{"formula": "Cd1 S1", "sg": "P63/mmc", "xc": "PET-OMAD-S (machine-learned potential)", "compression modulus [GPa]": 78, "measured": "Cd1 S1 (wurtzite, P63mc): bulk modulus 62 GPa (298 K)"}